Simulation summary

Calculations on O migration by the vacancy mechanism in Ba2CuO3 (space group Immm) (charge: -2, path: the easiest) with r2SCAN on a learned potential's paths yield a migration energy barrier of 1.12 eV. Calculations on Ni interstitial migration in wurtzite gallium(III) nitride (q=+2, unpaired electrons: 2) with RPA+ on HSE06's orbitals (remark: In earlier runs, with structures that HSE06 relaxed itself, its barrier was 1.68 eV, so r2SCAN's may not suit this or the later methods; this method missed its lab check) yield a hopping barrier within the (0 0 1) plane of 1.74 eV. Calculations on double perovskite NaBa2OsO6 (100) (top layer a half layer of Ba, then O) with r²SCAN yield a mean in-plane tensile surface stress of -0.6 N/m. Calculations on orthorhombic LaPtO3 (010) (space group #57) (top layer LaO2, then Pt, from the bulk band edges) with HSE06 yield an EA of 4.88 eV. Calculations on monoclinic Cs4PbO4 (101) (space group #14) (top layer 2 O, then O, from the bulk band edges) with r2SCAN+rVV10 yield an EA of 1.39 eV. With HSE06, we obtain for a disordered solid solution of InAlAs (In fraction 0.378) (space group #216) a calculated E_gap with SO coupling of 1.76 eV and a calculated band gap bowing parameter of 0.53 eV. Calculations on the point defect Li_{Mg} in orthorhombic Mg2Al4Si5O18 (space group #66) with DD-RSH-CAM (remark: further charges may be stable) yield an acceptor ionization energy (0/−) of 3.04 eV and a trap depth Ec − Et (0/−) of 6.84 eV. Calculations on O on Se's site in La2O2Se (space group P-3m1) (in the growth that favours it most) with r2SCAN with HSE06 band edges (remark: further charges may be stable) yield a defect formation enthalpy with the Fermi energy at midgap of 0.72 eV. With r²SCAN, we obtain for the (100) surface of Y2Pd (space group Pnma) (ending in Y over Y and Pd) a vertical relaxation of surface yttrium (negative towards the centre of the slab) of -0.28 angstrom. With r2SCAN with HSE06 band edges, we obtain for Al on Zn's site in Zn2GeSiN4 (space group P21) (site 2a at 0.41 0.5 0.88, in equilibrium with the phases into which the crystal would decompose) an E_form at the VBM (q = +1) of -1.97 eV and an E_form at the VBM (q = 0) of 2.15 eV. With r2SCAN with HSE06 band edges, we obtain for sphene (calcium titanosilicate) (space group #15) (remark: only lower bounds) a p-type pinning level above the valence band edge of 1.77 eV and an n-type Fermi-level limit below the conduction band edge of -0.25 eV. Calculations on RbKPb2As2 (space group P3m1) with r2SCAN+rVV10 yield a distance between the nearest lead and arsenic atoms of 2.82 angstrom, a distance between the nearest potassium and arsenic atoms of 3.24 angstrom and a distance between the nearest rubidium and arsenic atoms of 3.35 angstrom.